First-principles data

Crystal & Space group & Case & Functional & Remark & Result \\
\hline
4H-SiC & P63mc & Pd on Si's site, 4H polytype, charge 0, spin 1, on the hexagonal site of Si, about Cs symmetry, nucleus: Si with 4 C at 1.85 to 1.90 Å, 3.11 Å from the atom with the most spin, mean of 2 alike & DD-PBE0 on HSE06 geometries & the ground state is unsure & net unpaired spin inside the atomic Voronoi polyhedron 0.017 electrons \\
cubic GaP & - & Hf$_\text{Ga}$ center, charge -1, spin 1, about C3v symmetry, nucleus: P with 3 Ga at 2.34 Å and 1 Hf at 2.48 Å, 2.48 Å from the atom with the most spin, mean of 3 alike & DD-PBE0 on HSE06 geometries & - & net unpaired spin inside the atomic Voronoi polyhedron 0.078 electrons \\
ZrHfO$_{4}$ & Pc, #7 & Y$_\text{Hf}$ center, polar orthorhombic phase, Hf and Zr in alternate (001) planes, charge 0, spin 1/2, about C1 symmetry, nucleus: Hf with 7 O at 2.02 to 2.22 Å, 2.21 Å from the atom with the most spin & HSE06 & a lower, rearranged state exists; the defect's images may have set the spin's place & net unpaired spin inside the atomic Voronoi polyhedron -0.018 electrons; s-orbital spin population in the atom's PAW sphere -0.001 electrons; atomic p spin population ρ$_{p}$ (PAW sphere) -0.001 electrons; d contribution to the site's PAW-sphere spin magnetisation -0.018 electrons \\
Si-I & - & Au$_\text{Si}$–Mn$_\text{i}$ pair, charge +1, spin 3/2, about C3v symmetry, nucleus: Si with 4 Si at 2.35 to 2.42 Å and 1 Mn at 2.77 Å, 2.77 Å from the atom with the most spin, mean of 3 alike & DD-PBE0 on HSE06 geometries & may be spin-contaminated; sensitive to the k-mesh & net unpaired spin inside the atomic Voronoi polyhedron 0.031 electrons \\
2H-AlN & - & Ir$_\text{Al}$ center, charge -1, spin 3/2, about C3v symmetry, nucleus: Ir with 4 N at 2.10 to 2.14 Å, part of the defect and with the most spin & r2SCAN on HSE06 geometries & - & net unpaired spin inside the atomic Voronoi polyhedron 1.874 electrons \\
C & Fd-3m, #227 & Fe$_\text{C}$ center, charge -1, spin 1/2, about C3v symmetry, nucleus: C with 4 C at 1.49 to 1.55 Å, 2.51 Å from the atom with the most spin, mean of 3 alike & r2SCAN on HSE06 geometries & - & net unpaired spin inside the atomic Voronoi polyhedron -0.001 electrons \\
monoclinic HfO$_{2}$ & - & Y$_\text{Hf}$–Cu$_\text{i}$ pair, charge -1, spin 1/2, about C1 symmetry, nucleus: Hf with 7 O at 2.08 to 2.27 Å and 1 Cu at 2.70 Å, 2.7 Å from the atom with the most spin & PBEsol on HSE06 geometries & this charge is never the stable one & net unpaired spin inside the atomic Voronoi polyhedron 0.097 electrons \\
diamond-cubic Ge & Fd-3m, #227 & Pt$_\text{Ge}$ center, at the measured lattice, charge -1, spin 1/2, about Cs symmetry, nucleus: Ge with 1 Pt at 2.37 Å and 3 Ge at 2.40 to 2.49 Å, 2.37 Å from the atom with the most spin & r2SCAN on HSE06 geometries & sensitive to the k-mesh & net unpaired spin inside the atomic Voronoi polyhedron -0.003 electrons \\
m-ZrO$_{2}$ & - & W$_\text{Zr}$ center, charge +1, spin 1/2, about C1 symmetry, nucleus: Zr with 7 O at 2.04 to 2.27 Å, 3.33 Å from the atom with the most spin & DD-PBE0 on HSE06 geometries & - & net unpaired spin inside the atomic Voronoi polyhedron 0.001 electrons \\
tetragonal TiSrO$_{3}$ & - & Tc$_\text{Ti}$ center, charge 0, spin 3/2, about C1 symmetry, nucleus: Tc with 6 O at 1.97 to 2.00 Å, part of the defect and with the most spin & r2SCAN on HSE06 geometries & some of the distortion may be the host's own & net unpaired spin inside the atomic Voronoi polyhedron 2.081 electrons \\
α-quartz SiO$_{2}$ & - & S$_\text{O}$–Zr$_\text{Si}$ pair, charge -1, spin 1/2, about C1 symmetry, nucleus: Si with 4 O at 1.60 to 1.62 Å, 5.05 Å from the atom with the most spin & HSE06 & - & net unpaired spin inside the atomic Voronoi polyhedron 0.003 electrons; s-orbital spin population in the atom's PAW sphere 0.001 electrons; atomic p spin population ρ$_{p}$ (PAW sphere) 0.001 electrons \\
bixbyite Y$_{2}$O$_{3}$ & - & Zr$_\text{Y}$ center, charge 0, spin 1/2, on the Y site with 6 O at a mean 2.28 Å, about C3 symmetry, nucleus: Zr with 6 O at 2.17 to 2.25 Å, part of the defect and with the most spin & DD-PBE0 on HSE06 geometries & - & net unpaired spin inside the atomic Voronoi polyhedron 0.475 electrons \\
β-Si3N4 & P63/m & Rh on Si's site, charge -1, spin 1, about C1 symmetry, nucleus: Rh with 4 N at 1.91 to 2.05 Å, part of the defect and with the most spin & DD-PBE0 on HSE06 geometries & - & net unpaired spin inside the atomic Voronoi polyhedron 1.268 electrons \\
HfSiO$_{4}$ & I4$_{1}$/amd, #141 & Ti$_\text{Hf}$–Va$_\text{O}$ pair, charge -1, spin 1/2, about Cs symmetry, nucleus: Si with 3 O at 1.68 to 1.69 Å, 3.37 Å from the atom with the most spin & HSE06 & - & net unpaired spin inside the atomic Voronoi polyhedron -0.013 electrons; s-orbital spin population in the atom's PAW sphere -0.004 electrons; atomic p spin population ρ$_{p}$ (PAW sphere) -0.004 electrons \\
wurtzite GaN & - & Ir$_\text{Ga}$ center, charge 0, spin 1, about Cs symmetry, nucleus: Ir with 4 N at 2.02 to 2.13 Å, part of the defect and with the most spin & DD-PBE0 on HSE06 geometries & - & net unpaired spin inside the atomic Voronoi polyhedron 1.216 electrons \\
hexagonal La$_{2}$O$_{3}$ & P-3m1, #164 & Sb$_\text{La}$ center, charge -1, spin 1/2, about Cs symmetry, nucleus: O with 3 La at 2.28 to 2.33 Å, 3.02 Å from the atom with the most spin & r2SCAN on HSE06 geometries & this charge is never the stable one & net unpaired spin inside the atomic Voronoi polyhedron 0.027 electrons \\
β-Ga2O3 & C2/m & Rh on Ga's site, charge +1, spin 1/2, on the Ga site with 6 O at a mean 2.00 Å, about Cs symmetry, nucleus: Ga with 4 O at 1.82 to 1.88 Å, 3.36 Å from the atom with the most spin, mean of 2 alike & DD-PBE0 on HSE06 geometries & - & net unpaired spin inside the atomic Voronoi polyhedron -0.001 electrons \\
zinc blende GaAs & - & Ir$_\text{Ga}$ center, charge 0, spin 1, about Cs symmetry, nucleus: Ir with 4 As at 2.38 to 2.41 Å, part of the defect and with the most spin & HSE06 & the ground state is unsure & net unpaired spin inside the atomic Voronoi polyhedron 0.944 electrons; s-orbital spin population in the atom's PAW sphere 0.043 electrons; atomic p spin population ρ$_{p}$ (PAW sphere) 0.029 electrons; d contribution to the site's PAW-sphere spin magnetisation 0.685 electrons; f-electron spin density integrated over the atomic PAW sphere -0.001 electrons \\
alpha-Al$_{2}$O$_{3}$ & - & Sc$_\text{Al}$ center, charge -1, spin 1/2, about C1 symmetry, nucleus: Sc with 6 O at 2.04 to 2.19 Å, part of the defect and with the most spin & PBEsol on HSE06 geometries & - & net unpaired spin inside the atomic Voronoi polyhedron 0.489 electrons \\